Calculated properties

1. alpha-Ga₂O₃ in R3̄c, rhombohedral, +2% strain along [0001], no Poisson relaxation: AM05 directionally averaged hole effective mass (harmonic mean) 1.315 m0